Simulation summary

Calculations on Mn substituting for Mo (Mn_Mo) in ScMoNi₆ [Pmm2] (1 in every 4 substituted) with r²SCAN yield an electronic density of states near the Fermi level (within about 0.4 eV) of 0.841 states/eV per atom, a spin polarization near EF of -6.56 %, a total spin moment per cell of 5.559 Bohr magnetons and a largest on-site spin moment of 3.737 Bohr magnetons. Calculations on Sb substituting for S (Sb_S) in BaAg₂SiSTe₃ [P1] (1 in every 4 substituted) with PBEsol yield a unit cell dimension a of 6.507 angstrom, a unit cell dimension b of 6.765 angstrom, a c-axis length of 6.812 angstrom, an average distance from the dopant atom to the nearest neighboring atom of 2.486 angstrom and a lattice volume change on a per-atom basis of 2.234 %.